hexagonal SrNiO3 (strontium nickel oxide) [#186], (10-10) facet, t_film = 4.6 Å by LDA+U -> theoretical band gap 1.54 eV
orthorhombic TaNi2Te2 (tantalum nickel telluride) [#62] by HSE12s -> theoretical band gap 0.00 eV
BaSr3Sn2O8 [Cm] by PBE0 -> theoretical band gap 5.20 eV
Ta4Ga2N [Pbam], (100) surface, 10.8 Å film by HSE12s -> theoretical band gap 0.00 eV
tetragonal MgCu2SiS4(100) surface [#121], t_film = 10.8 Å by HSE06 -> theoretical band gap 2.43 eV; vs observed: bulk MgCu2SiS4 (orthorhombic, Pmn21): band gap 3.2 eV
orthorhombic CaMgS2 (calcium magnesium sulfide) [#63] by WC -> theoretical band gap 2.83 eV
trigonal CaMg5As4 (calcium magnesium arsenide) [#164] by HISS -> theoretical band gap 1.95 eV
trigonal intermetallic CoCu3Al6(11-20) surface [#156], t_film = 6.1 Å by HSE06 -> theoretical band gap 0.00 eV
monoclinic SrScCuTe3 (strontium scandium copper telluride) [#11], (010) facet, t_film = 4.2 Å by HSE06 -> theoretical band gap 2.80 eV
Pd7ZnSb2As2 [I4/mmm] by GAM -> theoretical band gap 0.00 eV
monoclinic intermetallic PdNiSn4 [#14] by HSE03 -> theoretical band gap 0.00 eV
orthorhombic GeSiCSn(010) surface [#25], t_film = 5.6 Å by HSE12s -> theoretical band gap 0.00 eV
tetragonal intermetallic Mg3HfNi4(110) surface [#123], t_film = 8.7 Å by HISS -> theoretical band gap 0.00 eV
In2B2PAs3 [Cm], (010) surface, 9.3 Å film by HSE12s -> theoretical band gap 0.82 eV
orthorhombic Sc3Mn2PdGe3 (scandium manganese palladium germanide) [#38], (010) facet, t_film = 16.9 Å by PBEsol (remark: not the ground state) -> theoretical band gap 0.00 eV
tetragonal Mo2CrPdN (molybdenum chromium palladium nitride) [#123] by HSE06 (remark: doubtful) -> theoretical band gap 0.00 eV
rhombohedral TlO3Cl [#160] by GW (G0W0@r2SCAN) -> theoretical band gap 6.52 eV
tetragonal Li2PtF6 (lithium platinum fluoride) [#136], (100) facet, t_film = 4.6 Å by HSE06 -> theoretical band gap 2.71 eV
orthorhombic SrTaNO2 [#46] by HSE06 -> theoretical band gap 1.80 eV; vs observed: SrTaNO2 (perovskite, I4/mcm): optical gap 2.1 eV (powder, 298 K, diffuse reflectance onset)
rhombohedral Ti3MoC3N(11-20) surface [#160], t_film = 4.5 Å by r2SCAN -> theoretical band gap 0.00 eV
trigonal SrMgAu2Ge2 (strontium magnesium gold germanide) [#164], (11-20) facet, t_film = 6.6 Å by LDA -> theoretical band gap 0.00 eV
monoclinic IrSbP(001) surface [#14], t_film = 5.8 Å by WC -> theoretical band gap 0.00 eV
hexagonal intermetallic MgZnGa(11-20) surface [#187], t_film = 6.5 Å by PBEsol -> theoretical band gap 0.00 eV
orthorhombic Cs2SnBrI3(100) surface [#71], t_film = 14.4 Å by AM05 -> theoretical band gap 1.33 eV